{"formula": "hexagonal Re (rhenium)", "sg": "P6_3/mmc", "case": "unsupported 0.89-nm-thick nanosheet with (0001) faces, made, 4-layer slab at 300 K, current in the [1-100] direction", "xc": "RPBE on rescaled r2SCAN geometries", "remark": "not checked against measurements", "ballistic conductance per width G/W at -0.2 eV relative to the Fermi level [G₀/nm]": 15.8, "ballistic conductance per width G/W at -0.1 eV relative to the Fermi level [G₀/nm]": 15.6, "ballistic conductance per width G/W at +0.1 eV relative to the Fermi level [G₀/nm]": 12.3, "ballistic conductance per width G/W at +0.2 eV relative to the Fermi level [G₀/nm]": 12.1}
{"formula": "hexagonal Ti (titanium)", "sg": "P6_3/mmc", "case": "Cr_i diffusion", "xc": "optB86b-vdW on r2SCAN geometries", "remark": "not checked against measurements; a lower path may be missing; activation energies built on it missed their lab check", "migration energy along [001] [eV]": 0.15}